DFT-HSE06 gives trigonal Ag$_5$Cu$_4$ (space group P$\bar{3}$m1) an electronic density of states near the Fermi level (within about 0.4 eV) of 0.237 states/eV per atom.